Calculated properties

## BaIrGe(100) slab [P4/nmm, #129], 10.5 Å thin film
LDA results
N(E) within ~0.2 eV of E_F: 0.585 states/eV per atom

## Na4TiO4 [P-1, #2], neutral vacancy on the O sublattice (VO) (site 2 of 4), periodic cell with 36 atoms
PBEsol results
calculated largest eigenvalue gap in the neighborhood of the Fermi level: 2.087 eV
calculated occupied-unoccupied gap: 1.366 eV

## V7Sn [I4/mmm, #139]
r²SCAN+SOC results
N(E) within ~0.2 eV of E_F: 1.168 states/eV per atom

## Sc6CuTe2 [P-62m, #189], neutral vacancy on the Te sublattice (VTe), relative to the pure elements, supercell of 27 atoms
r²SCAN-L results
remark: doubtful: it includes the strain energy of another functional's geometry
E_form: 4.23 eV

## Ca2PdAu [P4/mmm, #123], Cd replacing Ca (CdCa), sublattice concentration 1/16
N12 results
N(E) within ~0.4 eV of E_F: 0.442 states/eV per atom

## Mg2NiO3 [P-3m1, #164], neutral vacancy on the O sublattice (VO) (next to 3 Mg and 3 Ni), relative to the pure elements, supercell of 54 atoms
BEEF-vdW results
E_form: 4.32 eV

## Mg4PtCu [I422, #97], neutral Pt-on-Cu antisite defect (PtCu), relative to the pure elements, supercell of 48 atoms
PBEsol results
E_form: -1.59 eV

## HfZrCSi [P4/mmm], (110) surface, 12.5 Å film
optB86b-vdW results
N(E) within ~0.2 eV of E_F: 0.231 states/eV per atom

## IrRhIn2 [P4/mmm, #123], neutral vacancy on the Rh sublattice (VRh), periodic cell with 32 atoms
r2SCAN results
N(E) within ~0.4 eV of E_F: 0.383 states/eV per atom

## LaRhSn3(100) slab [I4mm, #107], 9.5 Å thin film
HSE06 results
E_vac − E_F: 4.18 eV

## TaV5W6(001) slab [Immm, #71], 19.6 Å thin film
r²SCAN+SOC results
E_vac − E_F: 4.87 eV

## HfTi4N [P-1, #2], vanadium replacing Ti (14-fold site), sublattice concentration 1/24
HSE06 results
N(E) within ~0.4 eV of E_F: 0.508 states/eV per atom

## Hg2InSe(010) slab [C2/m, #12], 10.2 Å thin film
HSEsol results
calculated E_gap: 0.24 eV

## Ti2WGe2(100) slab [P4/mbm, #127], 13.2 Å thin film
HSE06 results
N(E) within ~0.2 eV of E_F: 0.426 states/eV per atom

## BaLaTe2 [P4/mmm, #123], Se replacing Te (SeTe) (next to 4 Ba and 2 La), sublattice concentration 1/16
HSE06 results
ΔE_sub: -0.55 eV

## Co3Al(11-20) slab [P-6m2, #187], 5.1 Å thin film
r2SCAN results
N(E) within ~0.2 eV of E_F: 0.773 states/eV per atom
spin polarisation of the electronic states near the Fermi level: -53.79 %
largest local magnetic moment (spin contribution): 2.030 μ_B

## LaGd2Al3F18 [Immm]
HSE06 results
calculated E_gap: 9.34 eV

## NaAuS2O8 [P21/c, #14]
HSE06 results
remark: doubtful
calculated largest eigenvalue gap in the neighborhood of the Fermi level: 3.523 eV

## mohite (Cu2SnS3)
r2SCAN results
calculated occupied-unoccupied gap: 0.019 eV

## CuZn2WO6 [P1, #1], neutral vacancy on the O sublattice (VO) (site 1 of 6), periodic cell with 30 atoms
r²SCAN+rVV10 results
total spin magnetic moment of the cell: 1 μ_B
largest local magnetic moment (spin contribution): 0.479 μ_B

## Cu2ZnSiSe4 [Pmn21], B substituting for Si, 1 in 4
r2SCAN results
unit-cell edge length a: 7.632 Å
lattice parameter b: 6.736 Å
c: 6.417 Å
mean dopant-site bond length (CN = 4): 2.094 Å
change in average atomic volume: -2.420 %

## Hf3NbAl2 [P-3m1, #164]
PET-MAD-S 1.6 (machine-learned potential) results
single-crystal elastic constant C44: 49.04 GPa
polycrystalline Poisson's ratio ν (Hill average): 0.294
isotropic aggregate V_P: 4.433 km/s
S-wave velocity of the polycrystalline material: 2.395 km/s
Debye temperature Θ_D from the average sound velocity: 298.1 K

## ZrMn6AlSn5 [P-6m2, #187], neutral Al-on-Sn antisite defect (AlSn) (site 3 of 4), relative to the pure elements, supercell of 39 atoms
LDA results
remark: doubtful: it includes the strain energy of another functional's geometry
E_form: -0.01 eV

## Al2Se5 [C2/m, #12], 2D sheet, number of layers: 4
r²SCAN+D3(BJ) results
harmonic mean of the directional hole effective masses: 0.660 m_0